First-principles data

Sr2Zn3 (Cmce) by r2SCAN → Sr 4d PDOS at EF (states/eV/Sr atom) 0.73, Zn 3d PDOS at EF (states/eV/Zn atom) 0.006
InRh2Nb2 (P4/mbm, No. 127) by r2SCAN → real part of the dielectric function at 633 nm 4.5, imaginary part of the dielectric function at 633 nm 30
AuTa14S2 (R-3, No. 148) by r2SCAN → 5d orbital population per Ta atom (occupied states) 4.0, occupied Ta 5d band center relative to the Fermi level -2.22 eV, 5d orbital population per Au atom (occupied states) 9.3, occupied Au 5d band center relative to the Fermi level -5.91 eV, 3p orbital population per S atom (occupied states) 4.2, occupied S 3p band center relative to the Fermi level -6.96 eV
AlRh5Ca2P2 (P4/mbm, No. 127) by r2SCAN → mean Bader charge on calcium atoms 1.34 e, mean Bader charge on rhodium atoms -0.69 e, mean Bader charge on aluminum atoms 1.29 e, mean Bader charge on phosphorus atoms -0.26 e